| crystal | case | theory | remark | result |
|---|---|---|---|---|
| low-density amorphous SiO2 | one Cl2 molecule, bottleneck geometry for a single cell: centre to nearest atom of the empty glass 2.81 Å, ring composition 10 Si and 10 O, shortest guest–glass separation Cl···O 2.98 Å | r2SCAN+rVV10 | not checked against measurements; the glass is a bond-switching model | percolation barrier for permeation through the glass, measured from the free gas -0.18 eV; energy barrier for diffusion along the easiest path through the glass (highest point minus lowest-energy site) 0.38 eV; zero-point energy correction to the permeation barrier 0.02 eV |
| amorphous Si36O75H6 cell representing SiO2 with one OH per six silicon atoms | one triplet O2 molecule, in the ring of 11 Si and 11 O atoms forming one cell's bottleneck, centred 1.69 Å from the nearest atom of the undisturbed network, closest approach 2.45 Å (O to O) | rev-vdW-DF2 on r2SCAN+rVV10 geometries | not checked against measurements; the glass is a bond-switching model; the search can miss sites where the gas takes an electron or reacts | percolation barrier for permeation through the glass, measured from the free gas 0.93 eV; energy barrier for diffusion along the easiest path through the glass (highest point minus lowest-energy site) 1.21 eV |
| porous organosilicate glass (SiCOH) with two methyl groups to three Si (modelled as Si27C18O45H54) | one Ar atom, at one cell's bottleneck, centred 2.94 Å from the nearest atom of the undisturbed glass, closest contact Ar to H 2.98 Å | r2SCAN+rVV10 | not checked against measurements; the glass is a bond-switching model | percolation barrier for permeation through the glass, measured from the free gas -0.12 eV; energy barrier for diffusion along the easiest path through the glass (highest point minus lowest-energy site) 0.08 eV; zero-point energy correction to the permeation barrier 0.00 eV |
| hydrogenated a-SiC containing 42 atom % H (Si40C44H60 supercell) | one CO molecule, at the limiting constriction of one model cell, a ring with 10 Si and 10 C, centered 1.61 Å from the closest atom of the gas-free glass, tightest contact C–H at 1.85 Å | PBE0-D3(BJ) on r2SCAN+rVV10 geometries | not checked against measurements; the glass is a bond-switching model; for the intact gas, which may also react with the glass | percolation barrier for permeation through the glass, measured from the free gas 1.65 eV; energy barrier for diffusion along the easiest path through the glass (highest point minus lowest-energy site) 2.02 eV |
| H-free amorphous silicon oxycarbide with 9 at.% C (Si42C10O64 model) | one NH3 molecule, bottleneck geometry for a single cell: centre to nearest atom of the empty glass 1.57 Å, ring composition 9 Si, 2 C and 7 O, shortest guest–glass separation H···O 1.70 Å | r2SCAN+rVV10 | not checked against measurements; the glass is a bond-switching model; for the intact gas, which may also react with the glass | percolation barrier for permeation through the glass, measured from the free gas 1.76 eV; energy barrier for diffusion along the easiest path through the glass (highest point minus lowest-energy site) 2.64 eV; zero-point energy correction to the permeation barrier 0.20 eV |
| glassy Si3N4 | one H2 molecule, bottleneck in one glass cell, ring composition 4 Si + 4 N, center-to-nearest-atom distance 1.8 Å in the unperturbed host, shortest contact r(H···Si) = 1.87 Å | r2SCAN+rVV10 | not checked against measurements; a learned potential made the glass; for the intact gas, which may also react with the glass | percolation barrier for permeation through the glass, measured from the free gas 3.15 eV; energy barrier for diffusion along the easiest path through the glass (highest point minus lowest-energy site) 2.98 eV; zero-point energy correction to the permeation barrier 0.23 eV |
| carbon-doped oxide (SiCOH) with one CH3 for every three Si (amorphous Si30C10O55H30 model) | one CH4 molecule, at the limiting aperture of a single model cell, centered 1.53 Å from the closest atom of the undeformed glass, with a nearest contact of 2.12 Å from diffusant H to network H | rev-vdW-DF2 on r2SCAN+rVV10 geometries | not checked against measurements; the glass is a bond-switching model; a lower path may be missing | percolation barrier for permeation through the glass, measured from the free gas 0.80 eV; energy barrier for diffusion along the easiest path through the glass (highest point minus lowest-energy site) 1.07 eV |
| amorphous Si4O5N2 | one H2O molecule | r2SCAN+rVV10 | not checked against measurements; a learned potential made the glass; for the intact gas, which may also react with the glass; in some cells a lower path may be missing, or the top is approximate, as no saddle converged | median permeation activation energy EP (5 cells, maximum along the most favorable pathway through the glass, measured from the free gas) 0.66 eV; permeation barrier height ΔE‡ + ΔZPE (highest point of the easiest path through the glass minus the free gas, median of 5 cells) 0.79 eV; activation energy for diffusion, from the most stable site to the top of the easiest path through the glass (median of 5 cells) 1.30 eV; diffusion activation barrier ED with zero-point vibrational energy (deepest well to the highest point on the easiest path through the amorphous matrix, median for 5 cells) 1.30 eV |